Computed values

Crystal  Space group  Case  Theory  Result
Ba8Pt8CrTe7O48  P312, #149  NSP calculation  r²SCANh  volumetric mass density 6.63 g/cm^3
TiP-type HfAs  P63/mmc  -  r2SCAN  net magnetization 0.00 μ_B/atom
Hf5ZrN6  P63/mmc, #194  -  r2SCAN  shear modulus 190 GPa; E-modulus 461 GPa
NaBa4Ga2B8O18Br3  P42nm, #102  -  r2SCAN  E_f -2.69 eV per atom
Ni2In3  P-3m1  -  r2SCAN  shear modulus 55 GPa; E-modulus 142 GPa
Nb5Ga4  P63/mcm  (10-10) surface  r2SCAN  CH4 adsorption energy ΔE_ads in the molecular state from r2SCAN -0.35 eV
Hf2Nb3Si4  P21/c, #14  -  r2SCAN  volumetric mass density 8.41 g/cm^3; decomposition energy (negative if stable) -82 meV atom⁻¹; atomisation energy per atom 6.50 eV per atom; D(E_F) 0.32 per eV per atom
Ti2CuIn  I4/mmm, #139  -  r²SCAN+rVV10  net magnetization 0.00 μ_B/atom
Pt3Sn2Sb4  Pbca, #61  -  r2SCAN  shear modulus 29 GPa; E-modulus 81 GPa
AgAu5  Cm, #8  -  r2SCAN  bulk elastic modulus 142 GPa
Hf2SnB  P63/mmc, #194  (10-10) facet  r2SCAN  surface energy 1.82 J/m2
Ge5Se6  C2/m, #12  -  r2SCAN  shear modulus 22 GPa; E-modulus 56 GPa
BaCa2Ga6O12  P-6, #174  -  the study of doping limits (r²SCAN, against HSE06's band edges)  E_C − E_F at the n-type doping limit 4.45 eV; p-type doping limit above the VBM 3.45 eV
Tl2Hg3Se4  C2/c, #15  (001) facet  r²SCAN+rVV10  ionization potential 5.11 eV
EuNiIn5  P4/mmm, #123  -  r2SCAN  maximum local magnetic moment 6.81 μB; μ_0M 0.00 T; modulus of the electron spin polarization P(E_F) 0.00 %; E(lowest non-FM order) − E(FM) -24 meV per magnetic atom
Ta3Pd7Au2  I4/mmm, #139  -  r2SCAN  shear modulus 84 GPa; E-modulus 225 GPa